First-principles data

isolated slab with 6 metal-atom layers built from bulk ferroelectric Pca21 Hf$_{0.5}$Zr$_{0.5}$O$_{2}$ in the (011) orientation, polar axis c, Hf and Zr in alternate planes, with 1 × (OH⁻ added on the positive face and H⁺ added on the negative face) per 37 Å² cell | LDA on r2SCAN+rVV10 geometries (remark: not checked against measurements; the bare film is only metastable) | E$_{ads}$ per charge pair put on the faces of the bare film by taking up H$_{2}$O (negative if favourable) -3.408 eV
antipolar o-ZrO$_{2}$ (010) film (Pbca, freestanding, 6 cation layers thick), indexed on a 10.1 × 5.3 × 5.1 Å cell, with 2 HF taken up on each face per 51 Å² cell | PBEsol on r2SCAN+rVV10 geometries (remark: not checked against measurements; the bare film is only metastable) | total-energy change on adsorption per HF added to the pristine slab (negative if stabilizing) -2.341 eV
isolated slab with 6 metal-atom layers built from bulk ferroelectric Pca21 HfO$_{2}$ in the (100) orientation, polar axis c, with 3 H2O taken up on each face per 25 Å² cell | one-shot HSE06 on r2SCAN+rVV10 orbitals and geometries (remark: the same calculation in r2SCAN+rVV10 missed its lab check; the bare film is only metastable) | total-energy change on adsorption per H$_{2}$O added to the pristine slab (negative if stabilizing) -0.976 eV
a free-standing (0001) film of 6 cation layers cut from wurtzite (P63mc) AlN, 2×2 cell, with 3 × (Cl⁻ added on the positive face and H⁺ added on the negative face) per 33 Å² cell | r2SCAN on r2SCAN+rVV10 geometries (remark: not checked against measurements; the bare film is only metastable) | E$_{ads}$ per charge pair put on the faces of the bare film by taking up HCl (negative if favourable) -5.212 eV
(001) slab in vacuum with 6 cation layers cleaved from bulk θ-Al$_{2}$O$_{3}$ (space group C2/m), indexed on a 11.8 × 2.9 × 5.6 Å cell, 2×1 cell, with 1 NH3 taken up on each face per 34 Å² cell | PBEsol on r2SCAN+rVV10 geometries (remark: not checked against measurements) | total-energy change on adsorption per NH$_{3}$ added to the pristine slab (negative if stabilizing) -1.854 eV